HSE gives the complex formed by a carbon atom occupying an oxygen lattice site and an yttrium atom occupying a zirconium lattice site in ordered Hf0.5Zr0.5O2 in #7 (polar orthorhombic phase, Hf and Zr in alternate (001) planes, charge 0, spin 1/2, on the O site with 2 Hf and 1 Zr at a mean 2.11 Å, about C1 symmetry, nucleus: O with 2 Zr at 2.03 to 2.11 Å and 1 Hf at 2.24 Å, 2.75 Å from the atom with the most spin) (remark: this charge is never the stable one) a site-projected net spin of p character (PAW sphere) of 0.015 electrons.
HSE predicts that the complex formed by a magnesium atom occupying an aluminum lattice site and a titanium atom occupying an aluminum lattice site in AlN (charge +1, spin 1/2, about Cs symmetry, nucleus: N with 4 Al at 1.89 to 1.90 Å, 2.9 Å from the atom with the most spin, mean of 2 alike) has a site-projected net spin of p character (PAW sphere) of 0.043 electrons.
HSE predicts that Li on Ga's site next to Ti on Ga's site in beta-Ga2O3 in C2/m (charge +2, spin 3/2, on the Ga site with 4 O at a mean 1.84 Å and the Ga site with 6 O at a mean 2.00 Å, about Cs symmetry, nucleus: O with 3 Ga at 1.86 to 1.99 Å, 4.9 Å from the atom with the most spin, mean of 2 alike) (remark: the ground state is unsure) has a site-projected net spin of p character (PAW sphere) of 0.129 electrons.
HSE predicts that a silver atom occupying a hafnium lattice site in monoclinic HfO2 (charge +2, spin 1/2, about C1 symmetry, nucleus: O with 3 Hf at 2.15 to 2.21 Å, with the most spin) has a site-projected net spin of p character (PAW sphere) of 0.642 electrons.
HSE predicts that Ge on Al's site next to La on Al's site in alpha-Al2O3 in R-3c (charge 0, spin 1/2, about C1 symmetry, nucleus: O with 3 Al at 1.87 to 2.00 Å and 1 Ge at 2.15 Å, 2.15 Å from the atom with the most spin) (remark: this charge is never the stable one) has a site-projected net spin of p character (PAW sphere) of 0.041 electrons.